At the rev-vdW-DF2 level, the reaction RuCl2(CO)* → RuCl(CO)* + Cl* on Ru(0001) (remark: the saddle is mainly another motion than the bond's breaking) shows a TS Ru···Cl distance (bond cleavage) of 2.47 angstrom, a ν_imag of the transition state (magnitude, slab frozen) of 47 cm-1, a net Bader charge on the adsorbate in the activated complex of -1.07 e and a ZPE difference between transition state and initial state of -0.01 eV.
At the rev-vdW-DF2 level, the reaction RuCl4* + AlCl3* → AlCl4* + RuCl3* on Al-terminated RuAl(100) (remark: close to its periodic image, so may depend on the cell's size) shows a TS Ru···Cl distance (bond cleavage) of 3.22 angstrom, a dTS(Cl-Al), forming bond of 4.36 angstrom, a ν_imag of the transition state (magnitude, slab frozen) of 56 cm-1, a net Bader charge on the adsorbate in the activated complex of -3.30 e and a ZPE difference between transition state and initial state of -0.01 eV.
According to rev-vdW-DF2, the reaction RuCl2(CO)3* + Si* → RuCl(CO)3* + SiCl* on Ru/Si-terminated CsCl-type RuSi(110) has a TS Ru···Cl distance (bond cleavage) of 2.79 angstrom, a dTS(Cl-Si), forming bond of 2.49 angstrom, a ν_imag of the transition state (magnitude, slab frozen) of 46 cm-1, a net Bader charge on the adsorbate in the activated complex of -0.63 e and a ZPE difference between transition state and initial state of -0.02 eV.